crystal & space group & case & functional & remark & result \\
\hline
TaMoS4 & P-6m2 & - & SevenNet-0 (machine-learned potential) & doubtful: it includes the strain energy of another functional's geometry & formation energy from the elements -1.0 eV/atom \\
intermetallic ScNbNi₂ & Pm & uniaxial strain ∥ [100]: +2.4%, transverse dimensions constant & DFT (PBE) & - & density of states within about 0.2 eV of the Fermi energy 0.787 states/eV per atom; ⟨v_F⟩ 1.965 10⁵ m/s \\